Simulation summary

- the gas-phase dissociation ZnMe(OPh)⁺ → Zn(OPh) + CH3⁺: ωB97M-V//ωB97X-D3(BJ) (remark: not checked against measurements) dissociation energy at 0 K 5.47 eV